OSG network (SiCOH) of composition Si30C10O55H30 with a third as many CH3 groups as silicon atoms, reaction Si-O + HBr → Si-Br + H-O of one molecule with one Si-O bond, one site picked for a low-lying TS, d(Si–O) = 1.65 Å, ∠Si–O–Si = 122°, attacked Si bound to 3 O + 1 C, leaving O to 2 Si; r2SCAN+rVV10 (remark: not checked against measurements; the glass is a bond-switching model); ΔE(free molecule + empty glass → pre-reaction complex) -0.44 eV
surface reaction cyclo[CH2CH2CH2CHCHCH](ads) → chd(ads) + H(ads) on Rh(100), chd: 1,3-cyclohexadiene; harmonic transition-state theory on rev-vdW-DF2 (remark: this method missed its lab check on barriers); log10 k_fwd (s⁻¹) at 200 °C 10.9; log10 k_fwd (s⁻¹) at 300 °C 11.2; log10 k_fwd (s⁻¹) at 400 °C 11.5; log10 of the backward rate constant in site⁻¹ s⁻¹ at 300 °C and unit coverages 6.9
amorphous In-Ga oxide (In:Ga = 1:2), O atom (bonded to 3 In and 1 Ga at 1.93 to 2.35 Å), defect-free, quenched sample 3; LAK on r2SCAN geometries (remark: such values missed their lab check; a learned potential made the glass; the sign means little, as η is near 1); ¹⁷O quadrupole coupling constant (C_Q) -1.29 MHz
originally bare rutile-type SnO2(110) slab with 0.8 O nm⁻² removed and 2 Br added in place of each, reaction O(surface) + 2 HBr(g) → 2 Br(surface) + H2O(g), cell area 1.29 nm²; rev-vdW-DF2//r2SCAN+rVV10 (remark: not checked against measurements; sensitive to the slab's thickness); mean ΔE_rxn from zero up to this coverage -2.22 eV
wurtzite Al0.67Sc0.33N(0001) film sandwiched between Ti-terminated TiN(111) electrodes under short-circuit conditions, 8 cation planes thick, ordered alloy with zigzag chains of the rarer cation, rock-salt TiN strained to fit the film, abrupt single-domain model, with Ru in place of the metal of the electrode's first plane at its top interface, polarized away from the top interface, at the interface that the polarization points away from; r2SCAN+rVV10 (remark: not checked against measurements; the electrode is strained by up to 5.6%; an electrode reconstructed); distance between the film's outermost cation plane and the first electrode plane 2.62 angstrom; interface-plane rumpling on the electrode side 0.33 angstrom; Bader charge per unit area of the electrode half nearer the interface 1.97 e/nm²; mean N Bader charge (outermost N sites of the film) -1.93 e; height of the film's outermost N atom relative to its last cation plane 0.53 angstrom
baddeleyite-type HfO2, lanthanum-niobium pair (La_Hf–Nb_Hf), charge -1, spin 1/2, about C1 symmetry, nucleus: Nb with 7 O at 1.97 to 2.27 Å, part of the defect and with the most spin; HSE06; net unpaired spin inside the atomic Voronoi polyhedron 0.759 electrons; PAW-sphere s spin population of the atom 0.005 electrons; p contribution to the site's PAW-sphere spin magnetisation 0.007 electrons; d-projected spin magnetization within the atom's PAW sphere 0.742 electrons
gas-phase conversion of HfFI3 to HfF2I2 via protonolysis by HF with release of HI; ωB97M-V//ωB97X-D3(BJ) (remark: this method missed its lab check on transition metals' reaction enthalpies); enthalpy change of the reaction at 298 K -44.0 kJ/mol; reaction free energy ΔG at 100 °C and 1 bar -49.7 kJ/mol; reaction free energy ΔG at 200 °C and 1 bar -51.6 kJ/mol; reaction free energy ΔG at 300 °C and 1 bar -53.6 kJ/mol; reaction free energy ΔG at 400 °C and 1 bar -55.7 kJ/mol
Cu(hfac)(cod)* → Cu(cyclo[CCH2CH2CHCHCH2CH2CH])(hfac)* + H* on the Al-terminated θ-CuAl2(001) surface with 1.6 CH3CH(CH2)CH3 nm⁻² preadsorbed, 1.83 nm² cell, cod: 1,5-cyclooctadiene, hfac: hexafluoroacetylacetonate; optB88-vdW//rev-vdW-DF2 (remark: the same calculation in rev-vdW-DF2 missed its lab check on clean surfaces' barriers; the layer has a lower arrangement that the search missed; the barrier may be too high, as the path starts above the reactants' lowest state; the barrier may be too low, as DFT didn't follow the whole path); transition-state energy referenced to the vapour-phase reactant -2.82 eV
O vacancy in amorphous In–Mg–O with a cation ratio In:Mg of 5:1, sample of 18 electron-trapping sites, Fermi energy at the conduction band edge; HSE06 (relaxed in HSE06) (remark: a learned potential made the glass; not checked against measurements); fraction of sites with thermodynamically stable charge state +2 100 %
bare monoclinic ZrO2(-111), intact adsorbed AlCl3, coverage 0.75 per nm²; r2SCAN on r2SCAN+rVV10 geometries (remark: at best metastable, as a reacted form is lower); ΔE_vac (adsorbate-covered minus adsorbate-free surface) 0.80 eV
initially bare Ru(10-10), after adsorbing 13.1 S per nm², 0.92 nm² cell; r2SCAN+rVV10 (remark: a rebuilt layer, which a real surface needn't reach; from a provisional projection; r2SCAN+rVV10's magnetism here may be an artefact); mean ICOHP for S-Ru pairs where the added S binds to 3 Ru -3.24 eV; mean sulfur–ruthenium bond order (ICOBI) for added sulfur bound to 3 Ru 0.55
MoC (space group P-6m2), Na on Mo's site, rich limits set by the pure elements or spontaneous vacancies, ignoring other compounds; optB86b-vdW on r2SCAN geometries (remark: not checked against measurements); solution energy of Na under Mo-rich conditions, relative to bulk Na 5.81 eV; solution energy of Na under C-rich conditions, relative to bulk Na 5.36 eV